Simulation summary

Formula, Symmetry, Theory, Hole effective mass in the ab plane [m_0], Effective mass of holes in the c direction [m_0]
V3Ti2KO12, "R-3c, #167", DFT (r2SCAN), 2.0, 3.7